Mg- and W-codoped o-HfO₂ (Pca2₁), Mg at 6.25% and W at 6.25% of the cation sublattice (zero stress, single Hf₂₈Mg₂W₂O₆₄ SQS cell, homogeneous polarization switching with polar and spacer layers interchanged) was studied in r²SCAN+rVV10 (remark: not checked against measurements), where its energy barrier for polarization reversal equals 66.2 meV per formula unit, its energy of the switched state relative to the initial state, with the dopant sites unchanged equals 4.0 meV per formula unit and its spontaneous polarisation along c, taken as half the switched charge equals 53.5 μC/cm².
Within PBEsol ΔSCF on r²SCAN+rVV10 geometries, a C atom (in C9H24N3Zr; bonded to 3 H and C; one of 3 alike) of the adsorbed product of the step O-H* + Zr(NEtMe)4 → O-Zr(NEtMe)3* + HNEtMe on hydroxylated α-Al₂O₃(0001) (15.3 bridging OH/nm²) (at a coverage of 0.73/nm²) (remark: its lab check passed, but had no case like this; the product may have lower forms) is found to have a C 1s BE (vs. E_vac of the adsorbate-free surface, one-point calibration to experiment) of 288.75 eV.
Within r²SCAN+rVV10, the short-circuited TiN(111)/Pca2_1-Hf₀.₅Zr₀.₅O₂(001)/TiN(111) heterostructure with each electrode terminated by its N plane (8 cation planes thick, ordered alloy, rock-salt TiN strained to fit the film, abrupt single-domain model, polarization counted from cubic fluorite, with 1 O removed for each outermost cation at its top interface, polarized toward the top interface) (remark: not checked against measurements) is found to have a mean cation–anion relative polar displacement along the plane normal in the bulk of 0.29 Å.
Within HSE, the nitrogen vacancy complexed with boron incorporated on the aluminum sublattice (V_{N}–B_{Al}) in aluminum nitride (charge 0, spin 1/2, about Cs symmetry, nucleus: N with 1 B at 1.60 Å and 3 Al at 1.90 to 1.94 Å, 1.6 Å from the atom with the most spin) is found to have an integrated p spin density inside the atomic PAW sphere of 0.014 electrons.
substitutional B on a threefold-coordinated Si site with three Si neighbors near the Si₂N₂O/Si(001) interface (depth in Si = 1.0 Å, relative to interface 2) was studied in HSE (remark: one site in one model; this method missed its lab check), where its isotropic 11B hyperfine splitting constant of the atom bearing the most spin density, in the -1 charge state equals 58.9 MHz.
Sc migration by the vacancy mechanism in NiAl (space group Pm-3m) (on Al's site, paired with a vacancy of Al) was studied in r²SCAN (remark: not checked against measurements; in the lowest pair an atom of Ni has filled the Al vacancy and left its own site empty), where its solute–vacancy binding energy (positive = attractive) equals 0.36 eV.
a Ga dangling bond (backed by three N) near the interface of Al2SiO5 on GaN(0001) (0.9 Å into the GaN from interface 1, the Ga face, (0001), of GaN against Al2SiO5, total charge 0, reaction: Ga-H → bare Ga + H on a nearby anion) was studied in HSE06 + transition-state theory with a kT/h prefactor (remark: one path at one site in one model; not checked against measurements), where its log10 of the forward rate constant (s⁻¹) from the ZPE-corrected barrier at 125 °C equals -12.7 and its log10 of the forward rate constant (s⁻¹) from the ZPE-corrected barrier at 400 °C equals -2.0.
Within r²SCAN+rVV10 on rev-vdW-DF2 geometries, an ordered monolayer of the thiol C8H18S (R-SH → RS* + H*, R = octyl, H* on a surface anion) on bare tetragonal SrTiO3(001), TiO2-ended (remark: this kind of calculation missed its lab check; at one density or more, protons moved, so the layer isn't quite the equation's product) is found to have a grafting density that minimizes the energy per molecule (candidates 3.3 and 4.95) of 4.95 molecules/nm².
Niobium incorporated on the hafnium sublattice complexed with calcium incorporated on the hafnium sublattice (Nb_{Hf}–Ca_{Hf}) in monoclinic hafnium oxide (charge -2, spin 1/2, about C1 symmetry, nucleus: O with 1 Hf at 1.98 Å, 1 Nb at 1.99 Å and 1 Ca at 2.33 Å, 1.99 Å from the atom with the most spin) was studied in DD-PBE0 on HSE06 geometries (remark: the sign means little, as η is near 1), where its ¹⁷O C_Q equals 1.91 MHz.
Within rev-vdW-DF2, *H₂O → *OH + *H on Ir(211) predosed with fluorine to 14.6 atoms nm⁻² (in-plane cell area 1.09 nm²) (remark: this method missed its lab check on clean surfaces' barriers; the layer has a lower arrangement that the search missed; the barrier may be too high, as the path starts above the reactants' lowest state; the layer rearranges into a higher form than its reference, and a lower one may exist) is found to have an E_a from the adsorbed reactant of 2.61 eV, an energy of the activated complex relative to the reactant in the gas phase of 0.73 eV and a change in apparent activation energy relative to the clean surface, both measured from the gas phase of 0.84 eV.
A Zn atom (bonded to 4 O; 3.92 Å from the defect) at interstitial H (charge -1; as H on metal; nearest metals Zn at 1.6 Å, Zn at 1.8 Å, Ga at 2.9 Å, Zn at 3.2 Å and Zn at 3.3 Å) in amorphous Ga-Zn-O with Ga:Zn = 1:1 was studied in LAK on r²SCAN geometries (remark: such values missed their lab check; a learned potential made the glass; usually not the lowest form at this charge), where its ⁶⁷Zn C_Q equals 16.5 MHz.
Within r²SCAN, an O atom (bonded to 1 In and 2 Zn; 3.42 Å from the defect) at interstitial H (charge +1; as a hydroxyl; nearest metals Zn at 2.4 Å, Zn at 2.5 Å, Zn at 2.5 Å, Zn at 2.7 Å and In at 3.2 Å) in amorphous In-Ga-Zn-O (In:Ga:Zn = 1:1:4) (remark: such values missed their lab check; a learned potential made the glass) is found to have a ¹⁷O C_Q of 5.30 MHz and an electric-field-gradient (EFG) asymmetry η of 0.56.
Within PBE0-D3(BJ)/SMD//B3LYP-D4, the aqueous cleavage of the Si-N bond of SiF2-NH in the ring SiF2NH(SiH2NH)3 (a cluster model of silicon nitride) by F⁻ (3 further explicit waters, etchant at 1 mol/L, associative path) (remark: this method missed its lab check) is found to have a reactant-complex free energy at 25 °C, referenced to the free reactants of 22.8 kJ/mol, a Gibbs free energy of the first transition state (Si-O bond formation and H transfer) relative to the separated reactants at 25 °C of 56.5 kJ/mol, a Gibbs free energy of the first intermediate (adduct) relative to the separated reactants at 25 °C of 32.8 kJ/mol, a relative Gibbs energy of TS2 (hydrogen transfer, 25 °C, separated reactants as zero) of 48.2 kJ/mol, a ΔG of the second intermediate vs. separated reactants (adduct, 25 °C) of 18.3 kJ/mol and an Int3 adduct free energy vs. free reactants (25 °C) of 18.1 kJ/mol.
Within r²SCAN, an O atom (bonded to 1 In and 2 Ga; 2.84 Å from the defect) at interstitial H (charge -1; as a hydroxyl; nearest metals Ga at 2.3 Å, Ga at 2.5 Å, Ga at 2.5 Å, Ga at 2.9 Å and In at 3.3 Å) in amorphous In-Ga-Zn-O (In:Ga:Zn = 1:4:1) (remark: not checked against measurements; a learned potential made the glass; metals trap two of the electrons, and in HSE06 such forms are almost never as stable as charge +1; includes a lasting rearrangement of the glass; without the cell's charged background, about 0.2 eV higher per unit of positive charge; with the core hole its sign may differ) is found to have an O 1s binding energy shift in the initial-state approximation, relative to the O mean in the pristine film of -0.37 eV and an initial-state O 1s core-level shift (CLS) from the same atom's binding energy in the pristine structure of -0.21 eV.
the gas-phase silylation Pt(acac)2 + SiH₂Cl₂ = Pt(SiHCl₂)(acac) + Hacac (Hacac: acetylacetone (enol), acac: acetylacetonate) was studied in ωB97X-D3(BJ) (remark: an atom bridges the metal and another atom in the product), where its ΔS_rxn at 298 K and 1 bar equals 42.6 J/(mol K) and its ΔZPE of reaction equals 2.3 kJ/mol.
Within LAK on r²SCAN geometries, an O atom (bonded to 4 In; 3.61 Å from the defect) at an O vacancy (charge +2; the missing O was bonded to 4 In; nearest metals In at 2.3 Å, In at 2.5 Å, In at 2.5 Å, In at 2.7 Å and In at 3.7 Å) in a-In₂O₃ (remark: such values missed their lab check; a learned potential made the glass) is found to have a ¹⁷O C_Q of 2.86 MHz.
Within r²SCAN, a Zn atom (bonded to 4 O; 2.38 Å from the defect) at interstitial H (charge +1; as a hydroxyl; nearest metals Zn at 2.4 Å, Zn at 2.5 Å, In at 2.6 Å, In at 2.7 Å and In at 2.7 Å) in amorphous In-Zn oxide (In:Zn = 1:3) (remark: not checked against measurements; a learned potential made the glass; without the cell's charged background, about 0.2 eV higher per unit of positive charge; with the core hole its sign may differ) is found to have a Zn 1s binding energy shift in the initial-state approximation, relative to the Zn mean in the pristine film of 0.21 eV and an initial-state Zn 1s core-level shift (CLS) from the same atom's binding energy in the pristine structure of 0.01 eV.
the reaction CH3OH* → CH3O* + H* on Mo(321) precovered with 1.2 C6H6 per nm² (1.67 nm² cell) was studied in r²SCAN+rVV10//rev-vdW-DF2 (remark: the same calculation in rev-vdW-DF2 missed its lab check on clean surfaces' barriers; the clean surface's cell may differ in width), where its change in apparent activation energy relative to the clean surface, both measured from the gas phase equals 0.11 eV.
Re on W's site in amorphous W64B20N16 (mean over sites) was studied in r²SCAN (remark: not checked against measurements; a learned potential made the glass), where its ΔE_sub, reference: bulk Re, bulk W equals -0.11 eV.
Ti-site co-substituted BaTiO₃ perovskite (1 Zn + 2 Nb, 8-f.u. cell) (minimum-energy arrangement among those tried, cell and ions relaxed to zero stress, Cm, pseudocubic directions a ≤ b ≤ c, single-domain state, fixed cell, 0 K) was studied in GGA-PBEsol (remark: the same calculation in r2SCAN+rVV10 missed its lab check; the cell is polar, so this may be a frozen ferroelectric's response), where its smallest principal static dielectric constant ε_s,min equals 42.1, its intermediate principal static dielectric constant equals 61.2 and its highest principal value of the static permittivity tensor equals 117.
Within r²SCAN+rVV10, a shorted capacitor of polar (Pca21) Hf0.5Zr0.5O2 (001) on Ti-ended TiN(111) and under Mo(110) (8 cation planes thick, ordered alloy, rock-salt TiN and bcc Mo strained to fit the film, abrupt single-domain model, polarization counted from cubic fluorite, polarized away from the top interface) (remark: not checked against measurements; the film became distorted at an interface) is found to have a zero-field OOP polarization of the mid-film geometry (ref. cubic fluorite) of 43.9 μC/cm², an electric flux density at the center of the film of 41.0 μC/cm², an out-of-plane strain ε_zz in the middle of the film (vs. bulk at the same in-plane lattice constants) of 0.3 % and a mean cation–anion relative polar displacement along the plane normal in the bulk of 0.29 Å.
interstitial Fe in a-SiN:H with 20 at.% H (charge +3, Fermi level at the gap centre, ⟨lowest-energy site⟩ averaged over the simulation cells) was studied in DD-PBE0 on r²SCAN geometries (remark: not checked against measurements; the glass is a bond-switching model; the guest binds to a flaw of the glass in some cells), where its solution energy relative to an isolated Fe atom equals 1.40 eV.
gas-phase ligand exchange between TiH₂F₂ and SiH₄ to form TiH₃F and SiH₃F was studied in r²SCAN-D4//ωB97X-D3(BJ) (remark: not checked against measurements; the saddle lies below the separated products), where its singlet TS enthalpy relative to isolated reactants (T = 298 K) equals 84.2 kJ/mol.
Zirconium incorporated on the silicon sublattice complexed with germanium incorporated on the silicon sublattice (Zr_{Si}–Ge_{Si}) in α-quartz silica (N↑ − N↓ equivalent to 0 μB at q = 0 and 1 μB at q = -1) was studied in r²SCAN (remark: the same atoms are lower as another defect; the pair isn't bound at some charges; one vibration describes it poorly; from an extrapolated curve; such barriers missed their lab check, and real ones can be far lower), where its E_b,n (classical, CC diagram, q = 0 before capture) equals 0.48 eV, its Marcus barrier for electron capture in charge state 0 equals 0.36 eV and its Marcus hole-capture barrier, q = -1 equals 0.74 eV.
Within RPBE//rev-vdW-DF2, the reaction Ru(cymene)(tmm)* → Ru(cyclo[C(C(CH3)2)CHCHC(CH3)CHCH])(tmm)* + H* on Ru(0001) precovered with 10.1 H per nm² (1.59 nm² cell, cymene: p-cymene, tmm: trimethylenemethane) (remark: the search may have missed a lower arrangement of the layer; the reactant is unbound in this method, so this means little) is found to have an E_a from the adsorbed reactant of 0.40 eV.
An O atom (bonded to 2 In and 1 Ga; 2.99 Å from the defect) at interstitial H (charge -1; as H on metal; nearest metals Ga at 1.5 Å, Ga at 1.7 Å, Ga at 2.9 Å, In at 3.0 Å and In at 3.3 Å) in amorphous In-Ga-O with In:Ga = 1:1 was studied in LAK on r²SCAN geometries (remark: such values missed their lab check; a learned potential made the glass; usually not the lowest form at this charge), where its ¹⁷O C_Q equals 4.45 MHz.
An O atom (bonded to 1 In and 2 Ga; 3.63 Å from the defect) at interstitial H (charge +1; as a hydroxyl; nearest metals Ga at 2.4 Å, Ga at 2.5 Å, Ga at 3.2 Å, Ga at 3.2 Å and In at 3.5 Å) in amorphous In-Ga-Zn-O (In:Ga:Zn = 2:3:1) was studied in r²SCAN (remark: not checked against measurements; a learned potential made the glass; includes a lasting rearrangement of the glass; without the cell's charged background, about 0.2 eV higher per unit of positive charge; with the core hole its sign may differ), where its O 1s binding energy shift in the initial-state approximation, relative to the O mean in the pristine film equals -0.28 eV and its initial-state O 1s core-level shift (CLS) from the same atom's binding energy in the pristine structure equals -0.04 eV.
Within ωB97X-D3(BJ), the transition state for the gas-phase protolysis reaction SnCl₂I₂ + HI → SnClI₃ + HCl (singlet pathway) is found to have a magnitude of the imaginary vibrational frequency of 641 1/cm and a Σq_Hirshfeld (atoms of reactant 1) of 0.00 e.
Within DD-r²SCAN, niobium incorporated on the zirconium sublattice complexed with calcium incorporated on the zirconium sublattice (Nb_{Zr}–Ca_{Zr}) in monoclinic zirconia (energetically preferred configuration in each charge state) (remark: the supercell may bias an open shell's anisotropy; not checked against measurements) is found to have a minimum eigenvalue of the elastic dipole tensor P(q = -2), electron chemical potential at the VBM (positive for a defect that expands the host) of 2.6 eV, a second-largest principal value of the elastic dipole tensor P_ij at q = -2 with the Fermi level at the valence band edge (positive sign for expansion) of 5.9 eV and a highest principal component of the elastic dipole tensor, P_max (charge state -2, Fermi level at the valence band maximum, positive for expansion of the host) of 14.2 eV.
Within rev-vdW-DF2, SiI₂(ads) on Mo₃Si(110) with Si termination and a precoverage of 11.8 Si/nm² (in-plane cell area 1.35 nm²) (remark: this method missed its lab check on clean surfaces; the surface itself rearranges; an adsorbed state may be short-lived) is found to have a chemisorption or physisorption energy (negative if bound) of -2.32 eV and a ΔE_ads relative to the clean surface (positive = weaker adsorption) of 0.64 eV.
a BaTiO₃-based perovskite alloy with 4 Sr on the Ba sublattice and 4 Hf on the Ti sublattice per 8 formula units (SG P1, 1 SQS cell, unstressed) was studied in r²SCAN+rVV10 (remark: not checked against measurements), where its mean hafnium–ligand distance equals 2.065 Å, its minimum bond length around Hf equals 2.022 Å, its effective number of nearest neighbors around Hf equals 6, its maximum Hf displacement from the ideal position equals 0.05 Å and its maximum O displacement from the ideal position equals 0.38 Å.
Within r²SCAN, a Ga atom (bonded to 4 O; 3.17 Å from the defect) at an O vacancy holding two H (charge +2; as one H on metal and a hydroxyl; the missing O was bonded to 3 Ga; nearest metals Ga at 1.9 Å, Ga at 2.0 Å, Ga at 2.1 Å, Zn at 3.0 Å and Ga at 3.1 Å) in amorphous Ga-Zn-O with Ga:Zn = 5:1 (remark: such values missed their lab check; a learned potential made the glass) is found to have a ⁷¹Ga QCC (C_Q) of -7.9 MHz and an electric-field-gradient (EFG) asymmetry η of 0.78.